r2SCAN+rVV10 gives amorphous Ta60La24Al16 oxide (remark: a learned potential made the glass) a minimum thermal conductivity at 300 K (Cahill-Pohl model) of 0.80 W m⁻¹ K⁻¹, a high-temperature limit of the Cahill-Pohl minimum thermal conductivity of 0.87 W m⁻¹ K⁻¹, a vL of 4.41 km/s and a shear wave speed of 2.27 km/s.
r2SCAN+rVV10 predicts that amorphous Hf67Y19Zr14 oxynitride with 47% N (remark: a learned potential made the glass) has a ρ of 8.41 g/cc.
r2SCAN+rVV10 predicts that amorphous As49Se51 (remark: a learned potential made the glass; this method failed its lab check; its conductivities tend to be low) has a thermal conductivity (Allen-Feldman, 600 K) of 0.155 W m⁻¹ K⁻¹.
r2SCAN+rVV10 predicts that amorphous Si₀.₆₉Ba₀.₂₅Al₀.₀₆O₁.₇₂ (remark: a learned potential made the glass) has an optical dielectric constant of 2.44 and a static dielectric constant of 7.19.
r2SCAN+rVV10 gives amorphous Zn₀.₃₈Sn₀.₃₇In₀.₂₅O₁.₅ (remark: a learned potential made the glass; this method failed its lab check; its conductivities tend to be low) a thermal conductivity (Allen-Feldman, 100 K) of 0.444 W m⁻¹ K⁻¹, a thermal conductivity (Allen-Feldman, 150 K) of 0.584 W m⁻¹ K⁻¹, a thermal conductivity (Allen-Feldman, 200 K) of 0.680 W m⁻¹ K⁻¹, a thermal conductivity (Allen-Feldman, 250 K) of 0.746 W m⁻¹ K⁻¹, a thermal conductivity (Allen-Feldman, 400 K) of 0.847 W m⁻¹ K⁻¹ and a thermal conductivity (Allen-Feldman, 500 K) of 0.876 W m⁻¹ K⁻¹.
r2SCAN+rVV10 gives amorphous Si69Al31 oxynitride with 40% N (remark: a learned potential made the glass) a ρ of 2.88 g/cc.
r2SCAN+rVV10 gives amorphous Hf₀.₇Ta₀.₃O₂.₁₅ (remark: a learned potential made the glass; this method failed its lab check; its conductivities tend to be low) a thermal conductivity (Allen-Feldman, 100 K) of 0.394 W m⁻¹ K⁻¹, a thermal conductivity (Allen-Feldman, 150 K) of 0.540 W m⁻¹ K⁻¹, a thermal conductivity (Allen-Feldman, 200 K) of 0.652 W m⁻¹ K⁻¹, a thermal conductivity (Allen-Feldman, 250 K) of 0.735 W m⁻¹ K⁻¹, a thermal conductivity (Allen-Feldman, 400 K) of 0.874 W m⁻¹ K⁻¹ and a thermal conductivity (Allen-Feldman, 500 K) of 0.919 W m⁻¹ K⁻¹.
r2SCAN with HSE06's shift predicts that amorphous Hf₀.₇₆Zr₀.₁₁Si₀.₀₇Ti₀.₀₆O₂ (remark: a learned potential made the glass) has a calculated optical band gap Eg from the Tauc plot of 4.627 eV and a n at 633 nm of 2.081.